{"formula": "CoCuAl", "sg": "No. 216", "xc": "r²SCAN", "density of electronic states g(E) within roughly 0.4 eV on either side of the Fermi level [states/eV per atom]": 1.028, "spin polarisation near the Fermi level [%]": -61.20, "largest atomic spin magnetic moment [μB]": 1.607}
{"formula": "TaTiAl6", "sg": "P-6m2", "case": "neutral Ti-on-Al antisite (site 1 of 2), 24-atom cell", "xc": "GGA-PBE", "density of electronic states g(E) within roughly 0.4 eV on either side of the Fermi level [states/eV per atom]": 0.586}
{"formula": "HfZr2CN2", "sg": "P3m1", "case": "neutral Zr vacancy (next to 3 C and 3 N), 24-atom cell", "xc": "GGA-PBEsol", "density of electronic states g(E) within roughly 0.4 eV on either side of the Fermi level [states/eV per atom]": 0.180}
{"formula": "hcp Ir", "sg": "P63/mmc", "case": "Pt substituting for Ir, 1 in 36", "xc": "GGA-PBEsol", "density of electronic states g(E) within roughly 0.4 eV on either side of the Fermi level [states/eV per atom]": 1.165}
{"formula": "ordered Si0.5Ge0.125Sn0.375", "sg": "No. 3", "case": "neutral vacancy on the silicon sublattice (VSi) (site 2 of 3), 32-atom supercell", "xc": "r2SCAN+SOC", "density of electronic states g(E) within roughly 0.4 eV on either side of the Fermi level [states/eV per atom]": 0.182}
{"formula": "Co2NiAl", "sg": "No. 139", "case": "substitutional cadmium on the aluminum site (CdAl), 11.1% Cd-doped", "xc": "vdW-DF-cx", "density of electronic states g(E) within roughly 0.4 eV on either side of the Fermi level [states/eV per atom]": 1.219, "spin polarisation near the Fermi level [%]": -60.48, "net μ_spin per cell [μB]": 26.63, "largest atomic spin magnetic moment [μB]": 1.275}
{"formula": "ordered WGe0.25Si1.75", "sg": "No. 38", "case": "neutral vacancy on the silicon sublattice (VSi) (site 3 of 5), 24-atom supercell", "xc": "GGA-PBE", "density of electronic states g(E) within roughly 0.4 eV on either side of the Fermi level [states/eV per atom]": 0.340}
{"formula": "ordered Ba0.5Sr0.5CrO3", "sg": "No. 225", "case": "substitutional tungsten on the chromium site (WCr), 1 out of 8", "xc": "GGA-PBEsol", "remark": "doubtful", "density of electronic states g(E) within roughly 0.4 eV on either side of the Fermi level [states/eV per atom]": 0.422, "spin polarisation near the Fermi level [%]": 13.96}
{"formula": "TiVCr2O4Cl4", "case": "sheet", "xc": "PBE+D2", "density of electronic states g(E) within roughly 0.4 eV on either side of the Fermi level [states/eV per atom]": 0.418, "spin polarisation near the Fermi level [%]": 83.48, "largest atomic spin magnetic moment [μB]": 2.467}
{"formula": "NbWO4", "sg": "No. 187", "case": "substitutional tantalum on the niobium site (TaNb), 1 out of 4", "xc": "vdW-DF-cx", "density of electronic states g(E) within roughly 0.4 eV on either side of the Fermi level [states/eV per atom]": 0.328}
{"formula": "ordered TiGe0.5Si1.5", "sg": "No. 21", "case": "substitutional gallium on the silicon site (GaSi) (site 1 of 3), 16.7% Ga-doped", "xc": "WC", "density of electronic states g(E) within roughly 0.4 eV on either side of the Fermi level [states/eV per atom]": 0.453}
{"formula": "LiBeIrCu", "sg": "No. 216", "case": "neutral lithium on the beryllium site (LiBe), 32-atom supercell", "xc": "r²SCAN", "density of electronic states g(E) within roughly 0.4 eV on either side of the Fermi level [states/eV per atom]": 0.273}
{"formula": "HfTaC2", "sg": "No. 166", "case": "neutral tantalum on the hafnium site (TaHf), 32-atom supercell", "xc": "GGA-PBE", "density of electronic states g(E) within roughly 0.4 eV on either side of the Fermi level [states/eV per atom]": 0.268}
{"formula": "ZnNi2O4", "sg": "No. 227", "xc": "LDA", "density of electronic states g(E) within roughly 0.4 eV on either side of the Fermi level [states/eV per atom]": 0.596, "spin polarisation near the Fermi level [%]": 64.86, "largest atomic spin magnetic moment [μB]": 0.681}
{"formula": "ordered Ga2.5Al0.5N2P", "sg": "No. 156", "xc": "GGA-PBE", "density of electronic states g(E) within roughly 0.4 eV on either side of the Fermi level [states/eV per atom]": 0.060}
{"formula": "tetragonal Nb5Ge3", "case": "substitutional bismuth on the germanium site (BiGe) (9-fold site), 16.7% Bi-doped", "xc": "GGA-PBE", "density of electronic states g(E) within roughly 0.4 eV on either side of the Fermi level [states/eV per atom]": 0.525}
{"formula": "Nb4C3N", "sg": "No. 221", "xc": "GGA-PBE", "density of electronic states g(E) within roughly 0.4 eV on either side of the Fermi level [states/eV per atom]": 0.406}
{"formula": "ScNbSi4", "sg": "No. 139", "case": "neutral vacancy on the niobium sublattice (VNb), 24-atom supercell", "xc": "GGA-PBEsol", "density of electronic states g(E) within roughly 0.4 eV on either side of the Fermi level [states/eV per atom]": 0.481}
{"formula": "LiPd2Sn", "sg": "Fm-3m", "xc": "LDA", "density of electronic states g(E) within roughly 0.4 eV on either side of the Fermi level [states/eV per atom]": 0.416}
{"formula": "TaMoS2Se2", "sg": "No. 156", "case": "neutral selenium on the sulfur site (SeS) (next to 3 Mo), 24-atom supercell", "xc": "PBE+D3(BJ)", "density of electronic states g(E) within roughly 0.4 eV on either side of the Fermi level [states/eV per atom]": 0.359}
{"formula": "ordered Nb3Al0.5Ga0.5", "sg": "No. 200", "case": "neutral vacancy on the aluminum sublattice (VAl), 32-atom supercell", "xc": "r²SCAN", "density of electronic states g(E) within roughly 0.4 eV on either side of the Fermi level [states/eV per atom]": 1.199}
{"formula": "Au3CdPb", "sg": "No. 156", "xc": "GGA-PBEsol", "density of electronic states g(E) within roughly 0.4 eV on either side of the Fermi level [states/eV per atom]": 0.310}
{"formula": "Al2CS", "sg": "No. 166", "case": "neutral vacancy on the sulfur sublattice (VS), 28-atom supercell", "xc": "GGA-PBE", "remark": "doubtful: the average over energy may be far from the value at the Fermi level itself, and can even change the other way", "density of electronic states g(E) within roughly 0.4 eV on either side of the Fermi level [states/eV per atom]": 0.058}
{"formula": "TaSiC2", "sg": "No. 186", "case": "substitutional nitrogen on the carbon site (NC) (next to 4 Ta), 1 out of 24", "xc": "r²SCAN", "density of electronic states g(E) within roughly 0.4 eV on either side of the Fermi level [states/eV per atom]": 0.242}